{"formula": "CsCu3O2", "sg": "P-3m1", "case": "platinum dopant on a copper site (PtCu), 11.1% Pt", "xc": "RS-DDH", "remark": "doubtful: a hybrid seldom loses a moment, so this one has probably kept a false state from its start", "theoretical largest spacing between adjacent energy levels near the Fermi level [eV]": 2.325, "theoretical electronic gap between occupied and empty levels [eV]": 0.000, "net magnetic moment of the simulation cell (spin only) [μB]": 0.000, "maximum spin magnetic moment on a single atom [μB]": 0.000}